{"formula": "initially clean buckled-dimer Si(100)-p(2×2) with 13.5 F atoms added per nm²", "case": "one impact of a neutral 50 eV Ar atom, incident at 75° from the normal, on a line that passes 1.42 Å from F 0.9 Å above the top and 1.69 Å from F 0.3 Å above the top, slab at 0 K, depths below the host's highest atom, negative above it", "xc": "r2SCAN molecular dynamics", "remark": "one trajectory, not a mean", "ΔE_pot(t = 26 fs) [eV]": 0.55, "ΔE_pot(t = 30.2 fs) [eV]": 0.37, "ΔE_pot(t = 40.5 fs) [eV]": 4.16, "ΔE_pot(t = 56.5 fs) [eV]": 1.81, "ΔE_pot(t = 87.4 fs) [eV]": 3.32, "ΔE_pot(t = 118.2 fs) [eV]": 2.84}
{"formula": "InGaZnO4", "sg": "P2/m", "case": "vacancy of Zn next to a vacancy of Zn, Ga and Zn ordered in rows, charge -1, spin 1/2, about C1 symmetry, nucleus: Ga with 4 O at 1.83 to 1.88 Å, 3.96 Å from the atom with the most spin", "xc": "PBEsol on HSE06 geometries", "⁶⁹Ga quadrupolar coupling constant CQ [MHz]": -22.4, "site spin magnetisation (Voronoi-cell integration) [electrons]": -0.001}
{"formula": "the reaction CHCHCHC* → C2H2* + CHC* on Al/Rh-terminated RhAl(110)", "xc": "RPBE//rev-vdW-DF2", "remark": "a much lower path may exist", "forward activation barrier from the adsorbed reactant [eV]": 1.56}
{"formula": "Ti(NMe2)4 adsorbed on hydroxylated anatase TiO2(001), with 4.7 terminal OH per nm²", "case": "non-dissociative adsorption, θ = 0.78 nm⁻²", "xc": "RPBE-D3//r2SCAN+rVV10", "remark": "not checked against measurements; the real surface's reconstruction is left out; at best metastable, as a reacted form is lower in r2SCAN+rVV10", "ΔE_ads (negative means binding) [eV]": -1.11}
{"formula": "(101) surface of α-cristobalite SiO₂ with a single-silanol density of 4.9 nm⁻²", "case": "Hf atom (in Cl3H2HfO3Ti; bonded to 3 O, and to 2 O of the surface) of the adsorbed product of the step Hf-O-H* + TiCl4 → Hf-O-TiCl3* + HCl (earlier: HfCl4 binds at O-H and loses Cl as HCl, then H2O replaces the grafted group's Cl with OH, releasing HCl (three times)), adsorbed at an areal density of 0.61/nm²", "xc": "r2SCAN ΔSCF on r2SCAN+rVV10 geometries", "remark": "its lab check passed, but had no case like this; its calibration, in a metal, may not carry over; the product may have lower forms; less sure for a transition metal in a compound", "Hf 4f7/2 binding energy (referenced to the vacuum level of the adsorbate-free surface, calibrated to one measured line) [eV]": 23.17}
{"formula": "H₂Se on p(2×2)-O/Ru(0001), 0.25 ML O in hcp hollows", "case": "coverage 0.99 per nm², reacted: split into SeH (on Ru) and H (on Ru), 1 Se-H bond opened", "xc": "vdW-DF2", "remark": "not checked against measurements; other products may be lower", "ΔE_ads, reactive, from the gas phase (exothermic < 0) [eV]": -1.20}
{"formula": "gas-phase dissociative electron attachment e⁻ + ReO(OMe) → ReO⁻ + OCH3", "xc": "ωB97M-V//ωB97X-D3(BJ)", "remark": "not checked against measurements", "thermochemical threshold at 0 K [eV]": 3.00}
{"formula": "neutral Ga atom interacting with a neutral Lu atom in vacuum", "case": "lowest-energy state found, with respect to the isolated atoms", "xc": "scalar-relativistic ωB97M-V", "remark": "not checked against measurements", "pair potential V(r) at r = 0.35 Å [eV]": 7765.2, "pair potential V(r) at r = 0.4 Å [eV]": 5222.1, "pair potential V(r) at r = 0.45 Å [eV]": 3645.2, "pair potential V(r) at r = 0.5 Å [eV]": 2614.8, "pair potential V(r) at r = 0.6 Å [eV]": 1403.6, "pair potential V(r) at r = 0.7 Å [eV]": 765.9}
{"formula": "amorphous In-Ga-Zn oxide (In:Ga:Zn = 2:2:1)", "case": "O atom (neighbours Ga at 1.82 Å (which has 4 O), In at 2.11 Å (5 O), In at 2.27 Å (6 O); 2.36 Å from the defect) at interstitial H (charge -1; as H on metal; nearest metals In at 2.0 Å, Ga at 2.1 Å, In at 2.2 Å, Ga at 2.6 Å and Ga at 3.0 Å)", "xc": "r2SCAN meta-GGA", "remark": "not checked against measurements; a learned potential made the glass; usually not the lowest form at this charge; without the cell's charged background, about 0.2 eV higher per unit of positive charge; with the core hole its sign may differ", "O 1s binding energy shift without final-state effects, relative to the O average in the defect-free film [eV]": -0.31, "initial-state O 1s core-level shift (CLS) from the same atom's binding energy in the pristine structure [eV]": -0.44}
{"formula": "intermediate in the aqueous cleavage of the Si-C bond of Si(OH)3-CH3 (a cluster model of a low-k organosilicate) by HF2⁻", "case": "3 further explicit waters, etchant at 1 mol/L, associative path; at this point: adduct", "xc": "B3LYP-D4/C-PCM", "Si-C bond distance (bond to the leaving group) [angstrom]": 1.870, "Si–F distance to the incoming group [angstrom]": 1.785, "angle between the newly bound group and the leaving group at the reaction center [degrees]": 92}
{"formula": "adsorbate-free (0001) surface of the α polymorph of Al₂O₃", "case": "band of the Hf-Cl stretch of Cl bonded to Hf (one mode per cell) at the reacting site after the step HfCl4 → HfCl3* + Cl*, 1.4 nm² per periodic cell", "xc": "r2SCAN+rVV10", "remark": "not checked against measurements; the product may have lower forms; less sure, as it couples to atoms that were held", "IR intensity per cell with the field normal to the surface [km/mol]": 16}
{"formula": "cubic Ta", "sg": "Im-3m, #229", "case": "free-standing [100] NW (diameter 1.06 nm), 16 atoms per period", "xc": "PBEsol on rescaled r2SCAN geometries", "remark": "not checked against measurements; run without spin, though it may be magnetic", "per-atom excess energy E_exc vs. bulk (0 K) [eV/atom]": 1.151, "excess energy per unit nominal surface area at 0 K [J m⁻²]": 2.73}
{"formula": "the reaction H2* → 2 H* on Ir(111) precovered with 16.5 Si per nm²", "case": "1.03 nm² cell", "xc": "harmonic transition-state theory on r2SCAN+rVV10//rev-vdW-DF2", "remark": "the same calculation in rev-vdW-DF2 missed its lab check on clean surfaces' barriers; the layer has a lower arrangement that the search missed; the layer is metastable", "log10(k_rev/s⁻¹) at 300 °C, per site at unit coverages": -4.4, "base-10 logarithm of the reactive sticking coefficient at 300 °C": -7.5}
{"formula": "a free-standing (111) film of 5 cation layers cut from polar orthorhombic (Pca21) Hf0.5Zr0.5O2", "case": "polar axis c, Hf and Zr in alternate planes, 1×2 cell, with 1 × (F⁻ added on the positive face and O replaced by F on the negative face) per 91 Å² cell", "xc": "r2SCAN+rVV10", "remark": "not checked against measurements; the k-mesh can miss a band edge", "EA (bulk band edge, positive polar face) [eV]": 2.62, "E_vac − E_CBM(bulk) at the negative polar face [eV]": 3.19}
{"formula": "amorphous Ga-Zn oxide (Ga:Zn = 1:1)", "case": "Ga atom (with a share of the trapped electrons; neighbours O at 1.86, 1.87 and 1.88 Å; nearest metal Ga at 2.51 Å; 1.59 Å from the defect) at an O vacancy (charge 0; the missing O was bonded to 2 Ga and 2 Zn; nearest metals Ga at 1.4 Å, Ga at 1.6 Å, Zn at 2.3 Å, Zn at 2.8 Å and Zn at 2.9 Å)", "xc": "r2SCAN meta-GGA", "remark": "such values missed their lab check; a learned potential made the glass", "⁷¹Ga QCC (C_Q) [MHz]": 16.2, "ηQ": 0.75}
{"formula": "(100) surface of cubic (fluorite, Fm-3m) CeO2", "case": "with water at a chemical potential of -1.5 eV from a free molecule's energy at 0 K, lowest termination found", "xc": "r2SCAN+rVV10", "remark": "this method missed its lab check", "surface energy [J/m²]": 1.63}
{"formula": "the reaction Cu(iPr-amd)* + O* → Cu(CH3CH(CH3)NC(CH3)NC(CH3)CH3)* + OH* on Cu(111)", "case": "iPr-amd: N,N'-diisopropylacetamidinate", "xc": "optB88-vdW//rev-vdW-DF2", "remark": "the same calculation in rev-vdW-DF2 missed its lab check", "activation barrier with respect to the separately adsorbed reactants [eV]": 0.74}
{"formula": "gas-phase protolysis Ru(C2H5)Cp(CO)2 + N2H4 → Ru(NH2NH)Cp(CO)2 + C2H6", "xc": "ωB97X-D3(BJ)", "length of the reacting Ru–C bond in the first reactant [angstrom]": 2.13, "BO_Mayer(Ru–C) of the reacting bond in reactant 1": 0.91, "Ru Hirshfeld charge (first reactant) [e]": 0.33, "second reactant's reacting H–N bond length [angstrom]": 1.02, "Mayer bond order of the second reactant's reacting hydrogen–nitrogen bond": 0.99}
{"formula": "HF attack on SiCl₃-Cl with Si–Cl cleavage in water", "case": "3 additional explicit H₂O, etchant at 1 mol L⁻¹, associative reaction path", "xc": "ωB97M-V/SMD//B3LYP-D4", "remark": "this method missed its lab check", "E_elec(RC) rel. to isolated reactants [kJ/mol]": -12.6, "relative electronic energy of TS1 (Si–F formation and 2 H transfers, separated reactants taken as zero) [kJ/mol]": 5.2, "electronic energy of INT (adduct) relative to infinitely separated reactants [kJ/mol]": -52.6, "ΔE(TS2, Si–Cl cleavage) relative to separated reactants [kJ/mol]": -46.5, "electronic energy of the post-reaction complex with respect to the separated reactants [kJ/mol]": -61.4}
{"formula": "CH₃C(CH₂)NCH* → CH₃C(CH)NCH* + H* on the Si-terminated CoSi₂(111) surface", "xc": "optB88-vdW//rev-vdW-DF2", "remark": "the same calculation in rev-vdW-DF2 missed its lab check", "forward activation barrier from the adsorbed reactant [eV]": 0.51}
{"formula": "MgO", "sg": "Fm-3m", "case": "Zn on Mg's site, neutral, 1e20 defects/cm³", "xc": "PBEsol (partly with r2SCAN force constants) + T-matrix and Boltzmann transport", "remark": "the same calculation in r2SCAN missed its lab check", "drop in κ_lat at T = 300 K [%]": 15, "Δ(1/κ) at 300 K [m K/kW]": 3.3}
{"formula": "NH₂/H-terminated AlN(10-10), with one NH₂ per surface Al and one H per surface N", "case": "reaction N-H* + SiH(NMe2)3 → N-SiH(NMe2)2* + HNMe2 (first ligand exchange), in-plane supercell area 0.93 nm²", "xc": "transition-state theory on rev-vdW-DF2//r2SCAN+rVV10", "remark": "r2SCAN+rVV10 missed its lab check on barriers; other bonds change too", "log10[k(100 °C)/s⁻¹], starting from the adsorbed state": -4.3, "log10[k(200 °C)/s⁻¹], starting from the adsorbed state": -0.8, "log10[k(300 °C)/s⁻¹], starting from the adsorbed state": 1.4, "log10[k(400 °C)/s⁻¹], starting from the adsorbed state": 3.0}
{"formula": "gaseous GeCl3(OtBu)⁺", "case": "doublet, cation of: (tert-butoxy)trichlorogermane", "xc": "ωB97X-D3(BJ)", "remark": "the ion is at best metastable", "Hirshfeld charge of the germanium atom [e]": 0.52, "q_Hirshfeld per Cl atom [e]": -0.02, "Hirshfeld charge on the tert-butoxide ligand [e]": 0.56, "net Hirshfeld spin population at the Ge site": 0.01, "lowest Hirshfeld spin population among the chlorine atoms": 0.00, "highest Hirshfeld spin population among the chlorine atoms": 0.01}
{"formula": "CH3CH(CH2)OH adsorbed on Co(0001)", "xc": "r2SCAN+rVV10//rev-vdW-DF2", "remark": "the same calculation in rev-vdW-DF2 missed its lab check", "formation energy relative to CH₄(g), H₂O(g) and H₂(g) [eV]": 2.19}